With r²SCAN+rVV10, we obtain for RhSnTh (P-62m) an E_form of -1.00 eV atom⁻¹.
With r2SCAN meta-GGA, we obtain for Mg5RhPb (P4/mmm) an E_form of -0.25 eV atom⁻¹.
Calculations on HgCdAs4 (F222) with r²SCANh yield an E_form of -0.06 eV atom⁻¹.
Calculations on Bi2K3O12V3 (C2/c) with r2SCAN meta-GGA yield an E_form of -2.29 eV atom⁻¹.
With HSE06+D3, we obtain for CsNbO5Ti (Pnma) an E_form of -2.84 eV atom⁻¹.
With r²SCAN+U, we obtain for Ca2FeO6Os (Pna2_1) an E_form of -2.30 eV atom⁻¹.
With r2SCAN meta-GGA, we obtain for Nb5Sn2Ti (P-4m2) an E_form of -0.24 eV atom⁻¹.
Calculations on BiCl6Y (R3) with GGA-PBEsol yield an E_form of -1.70 eV atom⁻¹.